DFT results

Calculations on the WC-type MoP(11$\bar{2}$0) surface (9.6-Å-thick slab) with DFT-LDA (remark: doubtful: it includes the strain energy of another functional's geometry) yield a surface energy per unit area of 2.8 J/m2.